DFT results

* baddeleyite-type HfO2, Rh interstitial defect (Rh_i), charge +2, spin 1/2, about Ci symmetry, nucleus: Hf with 7 O at 2.04 to 2.24 Å, 7.03 Å from the atom with the most spin, mean of 2 alike: HSE06 hybrid DFT (remark: hardly checked against measurements for such a metal; the isotropic part lacks core polarization) isotropic hyperfine coupling constant of ¹⁷⁷Hf 1.60 MHz, ¹⁷⁷Hf anisotropic hyperfine parameter b (A∥ = a + 2b) 0.10 MHz